Calculated properties

compound & space group & functional & result & experiment \\
\hline
rhombohedral Ru$_2$AlLaO$_6$ & R3 & SevenNet-0 (machine-learned potential) & elastic constant C44 56.64 GPa; Poisson's ratio (Hill average) 0.359; longitudinal speed of sound in a polycrystal 5.899 km/s; transverse speed of sound in a polycrystal 2.763 km/s; elastic Debye temperature 412.6 K & - \\
Cd4HgSTe4 & R3m & Stillinger-Weber (force field) & elastic constant C44 19.04 GPa; Poisson's ratio (Hill average) 0.301; longitudinal speed of sound in a polycrystal 3.452 km/s; transverse speed of sound in a polycrystal 1.842 km/s; elastic Debye temperature 193.1 K & - \\
Ti3Co2Cu & P-3m1 & MACE-MPA-0 (machine-learned potential) & elastic constant C44 29.89 GPa; Poisson's ratio (Hill average) 0.394; longitudinal speed of sound in a polycrystal 5.436 km/s; transverse speed of sound in a polycrystal 2.275 km/s; elastic Debye temperature 321.0 K & - \\
tetragonal ordered GaAs$_{0.2}$Sb$_{0.8}$ & I$\bar{4}$ & DFT-PBEsol & elastic constant C44 40.18 GPa; Poisson's ratio (Hill average) 0.252; Vickers hardness (empirical estimate) 4.834 GPa; longitudinal speed of sound in a polycrystal 4.169 km/s; transverse speed of sound in a polycrystal 2.402 km/s; elastic Debye temperature 263.9 K & - \\
Fe2Co9Cu & P4/mmm & PET-OMat-S (machine-learned potential) & elastic constant C44 114.3 GPa; Poisson's ratio (Hill average) 0.320; longitudinal speed of sound in a polycrystal 5.681 km/s; transverse speed of sound in a polycrystal 2.921 km/s; elastic Debye temperature 436.9 K & - \\
TlNiInF6 & P312 & CHGNet 0.3.0 (machine-learned potential) & elastic constant C44 9.42 GPa; Poisson's ratio (Hill average) 0.367; longitudinal speed of sound in a polycrystal 3.031 km/s; transverse speed of sound in a polycrystal 1.389 km/s; elastic Debye temperature 177.9 K & - \\
C15 HfCo2 & Fd-3m & DFT-PBEsol & elastic constant C44 119.0 GPa; largest spin moment on one atom 0.162 μB; Poisson's ratio (Hill average) 0.270; longitudinal speed of sound in a polycrystal 5.112 km/s; transverse speed of sound in a polycrystal 2.869 km/s; elastic Debye temperature 404.9 K & Debye temperature 368 K (from elastic constants) \\
hexagonal Al$_6$Ga$_2$Mn & P$\bar{6}$2m & DFT-r2SCAN & elastic constant C44 32.41 GPa; Poisson's ratio (Hill average) 0.290; longitudinal speed of sound in a polycrystal 6.055 km/s; transverse speed of sound in a polycrystal 3.295 km/s; elastic Debye temperature 440.0 K & - \\
rhombohedral PtHf$_2$Te$_6$ & R$\bar{3}$ & r2SCAN+D3(BJ) & elastic constant C44 9.08 GPa; Poisson's ratio (Hill average) 0.271 & - \\
Y3In3ZrTe8 & R-3m & PET-OMAD-S (machine-learned potential) & elastic constant C44 27.84 GPa; Poisson's ratio (Hill average) 0.182; longitudinal speed of sound in a polycrystal 3.110 km/s; transverse speed of sound in a polycrystal 1.938 km/s; elastic Debye temperature 198.9 K & - \\
rhombohedral Ni$_3$PtPd$_2$ & R$\bar{3}$m & MACE-MPA-0 (machine-learned potential) & elastic constant C44 61.04 GPa; Poisson's ratio (Hill average) 0.340; longitudinal speed of sound in a polycrystal 4.788 km/s; transverse speed of sound in a polycrystal 2.356 km/s; elastic Debye temperature 331.7 K & - \\
CdHgSe2 & P-4m2 & DFT-r2SCAN & elastic constant C44 21.05 GPa; Poisson's ratio (Hill average) 0.373; longitudinal speed of sound in a polycrystal 3.241 km/s; transverse speed of sound in a polycrystal 1.460 km/s; elastic Debye temperature 159.0 K & - \\
BeGa2SiN4 & I-42m & PET-OMat-S (machine-learned potential) & elastic constant C44 175.2 GPa; Poisson's ratio (Hill average) 0.217; longitudinal speed of sound in a polycrystal 8.721 km/s; transverse speed of sound in a polycrystal 5.244 km/s; elastic Debye temperature 799.9 K & - \\
rhombohedral GaInSc$_5$N$_7$ & R3m & PET-OMat-S (machine-learned potential) & elastic constant C44 107.0 GPa; Poisson's ratio (Hill average) 0.241; longitudinal speed of sound in a polycrystal 8.164 km/s; transverse speed of sound in a polycrystal 4.768 km/s; elastic Debye temperature 697.7 K & - \\
cubic Al$_2$NiCo & Fm$\bar{3}$m & DFT-HSE06 & elastic constant C44 125.9 GPa; largest spin moment on one atom 1.461 μB; Poisson's ratio (Hill average) 0.227; longitudinal speed of sound in a polycrystal 6.920 km/s; transverse speed of sound in a polycrystal 4.114 km/s; elastic Debye temperature 593.9 K & - \\
rhombohedral SnZnF$_6$ & R$\bar{3}$ & PET-MAD-S 1.6 (machine-learned potential) & elastic constant C44 41.90 GPa; Poisson's ratio (Hill average) 0.124; longitudinal speed of sound in a polycrystal 3.725 km/s; transverse speed of sound in a polycrystal 2.440 km/s; elastic Debye temperature 337.1 K & - \\